DFT results

At the r2SCAN meta-GGA level, P incorporated on the N sublattice (P_N) (site 2 of 2) in CN4Ta5 (P-6m2) (1 in every 16 substituted) shows a density of states within about 0.4 eV of the Fermi energy of 0.296 states/eV per atom. At the optB88-vdW level, Mg2Rh (I4/mcm) shows a density of states within about 0.4 eV of the Fermi energy of 0.417 states/eV per atom. At the SOGGA level, MnFe5Ni6 intermetallic (P4/mmm) shows a density of states within about 0.4 eV of the Fermi energy of 0.941 states/eV per atom, a spin polarization near the Fermi level of -6.17 % and a maximum atom-resolved spin moment of 2.557 Bohr magnetons. At the r²SCAN+SOC level, neutral interstitial H (H_i) in SSnTe (C2) (24-site supercell) shows a density of states within about 0.4 eV of the Fermi energy of 0.213 states/eV per atom.